Calculated properties

1. gaseous Co(CO)3(NO)⁺, doublet, cation of: tricarbonyl(nitrosyl)cobalt: ωB97X-D3(BJ) largest C–Co–N bond angle 126 °
2. aqueous Si–Si hydrolysis of the silicon model cluster SiH(OH)₂–SiH₃, model with 3 extra explicit waters, reacting directly in pure water without forming an adduct: r2SCAN-D4/SMD//B3LYP-D4 (remark: this method missed its lab check) activation free energy at 25 °C (largest rise from the reactants or any earlier minimum) 85.6 kJ/mol, log10 of the Eyring rate constant per bond (s⁻¹) in pure water at 25 °C -2.2